PtBi2 in P31m was studied in r2SCAN meta-GGA (remark: doubtful: it includes the strain energy of another functional's geometry), where its relative energy vs. the Pa-3 polymorph equals 55.57 meV atom⁻¹.
Within LAK, ZrNbN2 in R-3m is found to have an electronic DOS in a window of about ±0.4 eV centered on the Fermi energy of 0.362 states/eV per atom.